DFT results

GaAl4P5 (I-4m2)
functional: DFT-PBEsol
lowest optical-branch frequency at the BZ center (negative for an imaginary mode): 86.35 1/cm
average ε∞: 8.734
mean long-wavelength refractive index: 2.955
birefringence (ne − no): -0.006

SrLaNi2N2 (P-4m2)
functional: r2SCAN+SOC
DOS within ~0.2 eV of EF: 0.262 states/eV per atom
largest atomic spin magnetic moment: 0.410 Bohr magnetons
largest absolute orbital contribution to an atom's magnetic moment: 0.033 Bohr magnetons

ZrNbN2 (Pmmn)
functional: DFT-PBEsol
computed bandgap energy: 0.0 eV

WNi4 (R-3m), same cell size and shape as WPd4
functional: DFT (r2SCAN)
DOS within ~0.2 eV of EF: 1.315 states/eV per atom
spin polarization around the Fermi energy: -58.24 %
largest atomic spin magnetic moment: 0.924 Bohr magnetons

C5Ge2Si3 (R3m)
functional: MS1
computed bandgap energy: 0.0 eV

AlBN2 (Pm), under biaxial strain of +2.4% in the (100) plane
functional: r2SCAN+rVV10
average volume per atom: 10 Å3/atom

SnSiC (Imm2), on the lattice of GeSiC
functional: r2SCAN+D3(BJ)
computed bandgap energy: 0.0 eV

AuCu (P213)
functional: HSE12
computed bandgap energy: 0.0 eV